First-principles data

HISS gives the (11-20) surface of In4N3As (space group P3m1) (5.5 Å thick) an ionization energy of 5.50 eV. TPSS gives the (100) surface of ordered Si0.5Ge0.5 (space group C2) (7.9 Å thick hydrogen-passivated film) an ionization energy of 5.07 eV. r2SCAN meta-GGA predicts that the (100) surface of InGa2As2Sb (space group Imm2) (4.2 Å thick) has an ionization energy of 5.24 eV. HSE06 hybrid DFT gives the (110) surface of InGaAsSb (space group P2221) (17.3 Å thick) an ionization energy of 4.97 eV. HSE06 hybrid DFT gives the (100) surface of Cs2PtH4 (space group P42/mnm) (12.2 Å thick) an ionization energy of 4.87 eV. HISS predicts that a two-dimensional (2D) nanosheet of LiCN4H2O has an ionization energy of 6.77 eV. rVV10 predicts that a two-dimensional (2D) nanosheet of Bi2Sb4Se3Te6 (space group Cm) (2L) (remark: doubtful) has an ionization energy of 5.19 eV. r2SCAN meta-GGA predicts that a neutral vacancy on the selenium sublattice (VSe) (next to 3 Bi) in a sheet of BiAsSe3 (cell size N_atoms = 45) has an ionization energy of 5.44 eV. rev-vdW-DF2 predicts that a sheet of ZrS2Br2 (space group P-1) (2 layers) has an ionization energy of 6.27 eV. HSE06 hybrid DFT predicts that a two-dimensional (2D) nanosheet of LaFI2 has an ionization energy of 7.19 eV. TM predicts that the (001) surface of NaIn2I3 (space group Immm) (14.3 Å thick) has an ionization energy of 5.04 eV. DFT (PBEsol) gives the (100) surface of Ga2BN2P (space group Imm2) (6.4 Å thick) an ionization energy of 5.43 eV. HSE03 gives the (100) surface of GaAl4Sb5 (space group I-4m2) (4.4 Å film) an ionization energy of 5.40 eV. HSE12s gives the (11-20) surface of NiAs-type MgTe (space group P63/mmc) (12.5 Å film) an ionization energy of 6.22 eV. DFT (PBEsol) predicts that the (11-20) surface of Ga4BP5 (space group R3m) (5.6 Å thick) has an ionization energy of 5.07 eV. r2SCAN meta-GGA gives the (010) surface of InAl2N3 (space group Cc) (4.9 Å thick) an ionization energy of 4.86 eV. rVV10 gives a two-dimensional (2D) nanosheet of LiCrBr4 (space group P2/m) (2L) an ionization energy of 6.34 eV. mBEEF predicts that a two-dimensional (2D) nanosheet of Cu2TeCl6 (space group R-3) (2L) has an ionization energy of 6.19 eV. HSE06 hybrid DFT predicts that the (010) surface of CuAlSTe (space group Cc) (15.9 Å thick) has an ionization energy of 5.89 eV. r2SCAN+D3(BJ) predicts that the (100) surface of HfSnGe2O8 (space group Imm2) (9.8 Å thick) has an ionization energy of 7.38 eV. DFT (PBEsol) gives the (11-20) surface of BaOsF6 (space group R-3) (7.5 Å thick) an ionization energy of 5.21 eV. TASK gives a (001) slab of In2HfO5 (≈11-Å-thick layer, indices in the ordered crystal's lattice basis) an ionization energy of 6.16 eV. r2SCAN meta-GGA predicts that the (010) surface of Pb5CdS6 (space group C2/m) (18.5 Å film) has an ionization energy of 4.60 eV. HSE06 hybrid DFT gives the (010) surface of M-type gadolinium orthotantalate (5.5 Å thick) an ionization energy of 8.03 eV.